Calculated properties

Bi$_8$La$_{10}$O$_{27}$ (010) surface [#1]
functional: DFT-r2SCAN
remark: may be polar
surface energy: 0.32 J/m2

Ba$_4$Sb$_4$Se$_{11}$ [#58]
functional: r²SCAN+rVV10
volume: 30.3 Å³/atom

Ta$_2$SrKO$_6$ [#123]
functional: DFT-PBEsol
net moment: 0.00 μB/atom

LuTlTe$_2$ (0001) surface [#166]
functional: DFT-r2SCAN
remark: may be polar
surface energy: 0.59 J/m2